First-principles data

compound & symmetry & theory & result \\
\hline
tetragonal YHfGa6 & P4/mmm & DFT-r2SCAN & D(EF) with spin-orbit interaction 0.26 per eV per atom \\
CrPd5Cu2 & Pbam & DFT-r2SCAN & Vzz at the Cr nucleus 1.09 ×10²¹ V/m²; chromium electric field gradient (EFG) asymmetry parameter 0.41; magnitude of e²qQ/h at the Cr site 3.94 MHz; highest ν_NQR(Cr) 2.02 MHz; Vzz at the Cu nucleus -0.92 ×10²¹ V/m²; copper electric field gradient (EFG) asymmetry parameter 0.61 \\